Simulation summary

phi-AgIn2, at 0.5 GPa by GGA-PBEsol → lowest q = 0 optical phonon frequency ν_opt (minus sign if imaginary) 52.34 cm^-1
HfPt2Ag [P4/mmm] by r²SCAN+SOC → atomic volume 16.9 Å³/atom
Ge5Sn3 [R3m] by r²SCAN → heat of formation 0.05 eV per atom
CaClI [C2/m], at 1 GPa by rVV10 (remark: without LO-TO splitting) → highest phonon wavenumber at q = 0 (without LO–TO splitting) 245 cm^-1
BaAg2S2 [P-3m1] by DFT-LDA (remark: doubtful: it includes the strain energy of another functional's geometry) → heat of formation -0.96 eV per atom
MgHfIrAl [F-43m] by BLYP (remark: doubtful: it includes the strain energy of another functional's geometry) → heat of formation -0.68 eV per atom
PtNiSi [P4/nmm] by optB86b-vdW → heat of formation -0.64 eV per atom
hexagonal molybdenum monophosphide, +1.5% shear strain between [11-20] and [1-100] by HSE → lowest q = 0 optical phonon frequency ν_opt (minus sign if imaginary) 421.0 cm^-1